{"formula": "ordered Ba1.5Sr0.5Ge", "sg": "Ibam, no. 72", "xc": "r²SCAN", "average QTAIM atomic volume of Ba [Å³]": 34.7, "average QTAIM atomic volume of Sr [Å³]": 22.6, "average QTAIM atomic volume of Ge [Å³]": 54.8}
{"formula": "La7Ni16", "sg": "I-42m, no. 121", "xc": "r²SCAN", "average QTAIM atomic volume of La [Å³]": 20.3, "average QTAIM atomic volume of Ni [Å³]": 14.9}
{"formula": "GdBr2F", "sg": "P6_3/mmc, no. 194", "xc": "r2SCAN+rVV10", "average QTAIM atomic volume of Gd [Å³]": 15.3, "average QTAIM atomic volume of Br [Å³]": 35.3, "average QTAIM atomic volume of F [Å³]": 11.1}
{"formula": "C24H30Cl4N4O2", "sg": "P-1, no. 2", "xc": "r2SCAN+rVV10", "average QTAIM atomic volume of C [Å³]": 10.3, "average QTAIM atomic volume of H [Å³]": 4.7, "average QTAIM atomic volume of O [Å³]": 20.4, "average QTAIM atomic volume of N [Å³]": 12.2, "average QTAIM atomic volume of Cl [Å³]": 36.2}
{"formula": "Hf3N4", "sg": "R-3m", "xc": "r²SCAN", "average QTAIM atomic volume of Hf [Å³]": 10.7, "average QTAIM atomic volume of N [Å³]": 13.0}
{"formula": "ordered AgGa0.25Al0.75", "sg": "C2/m, no. 12", "xc": "r²SCAN", "average QTAIM atomic volume of Ag [Å³]": 19.3, "average QTAIM atomic volume of Ga [Å³]": 16.9, "average QTAIM atomic volume of Al [Å³]": 12.8}
{"formula": "CaGa6Te10", "sg": "C2, no. 5", "xc": "r2SCAN+rVV10", "average QTAIM atomic volume of Ca [Å³]": 15.5, "average QTAIM atomic volume of Ga [Å³]": 17.2, "average QTAIM atomic volume of Te [Å³]": 42.1}
{"formula": "MgIrIn4", "sg": "Pmma, no. 51", "xc": "r²SCAN", "average QTAIM atomic volume of Mg [Å³]": 9.2, "average QTAIM atomic volume of Ir [Å³]": 26.0, "average QTAIM atomic volume of In [Å³]": 24.6}
{"formula": "AgSiF6", "sg": "P-1, no. 2", "xc": "r²SCAN", "average QTAIM atomic volume of Ag [Å³]": 15.2, "average QTAIM atomic volume of Si [Å³]": 2.3, "average QTAIM atomic volume of F [Å³]": 13.2}
{"formula": "Sc3OsZn2", "sg": "Cmmm, no. 65", "xc": "r²SCAN", "average QTAIM atomic volume of Sc [Å³]": 11.2, "average QTAIM atomic volume of Os [Å³]": 28.2, "average QTAIM atomic volume of Zn [Å³]": 22.5}
{"formula": "KNaIn2Br6", "sg": "R3, no. 146", "xc": "r2SCAN+rVV10", "average QTAIM atomic volume of K [Å³]": 21.9, "average QTAIM atomic volume of Na [Å³]": 10.5, "average QTAIM atomic volume of In [Å³]": 22.6, "average QTAIM atomic volume of Br [Å³]": 41.7}
{"formula": "HfCoNiZn", "sg": "F-43m, no. 216", "xc": "r²SCAN", "average QTAIM atomic volume of Hf [Å³]": 12.8, "average QTAIM atomic volume of Co [Å³]": 14.2, "average QTAIM atomic volume of Ni [Å³]": 14.6, "average QTAIM atomic volume of Zn [Å³]": 12.8}
{"formula": "K4TlNp3Se8", "sg": "R-3m", "xc": "r2SCAN+rVV10", "average QTAIM atomic volume of K [Å³]": 21.7, "average QTAIM atomic volume of Tl [Å³]": 26.4, "average QTAIM atomic volume of Np [Å³]": 21.9, "average QTAIM atomic volume of Se [Å³]": 38.0}
{"formula": "NbNiAuAl", "sg": "P4mm, no. 99", "xc": "r²SCAN", "average QTAIM atomic volume of Nb [Å³]": 14.7, "average QTAIM atomic volume of Ni [Å³]": 16.5, "average QTAIM atomic volume of Au [Å³]": 21.5, "average QTAIM atomic volume of Al [Å³]": 6.2}
{"formula": "Rh4Cu2B3", "sg": "Amm2", "xc": "r²SCAN", "average QTAIM atomic volume of Rh [Å³]": 14.0, "average QTAIM atomic volume of Cu [Å³]": 11.2, "average QTAIM atomic volume of B [Å³]": 6.7}
{"formula": "ordered YTe0.75S0.25", "sg": "Cmmm, no. 65", "xc": "r2SCAN+rVV10", "average QTAIM atomic volume of Y [Å³]": 16.9, "average QTAIM atomic volume of Te [Å³]": 39.9, "average QTAIM atomic volume of S [Å³]": 28.8}